Simulation summary

InZnYTe₃ [Cmcm] / r²SCAN+rVV10 / theoretical SOC-corrected minimum direct gap: 1.20 eV